Calculated properties

HSE06-D3(BJ)//r2SCAN+rVV10 with a ωB97M-V cluster correction predicts that the etch step (*O)3Si(CH3) + CF3(g) → (*O)3Si(CH2•) + CHF3(g) (CF3• taking H) on α-cristobalite SiO2(101) with 4.9 single silanols per nm² (1.63 nm² cell) (remark: r2SCAN+rVV10 missed its lab check on barriers; a barrierless path may exist; semilocal DFT tends to lower or remove radicals' barriers) has an E_act (adsorbed reactants → TS) of 0.65 eV, a TS energy relative to isolated reactants of 0.46 eV, a reverse barrier from the adsorbed products of 0.87 eV and an overall energy barrier (largest increase from any state to a subsequent one, including desorption) of 0.65 eV.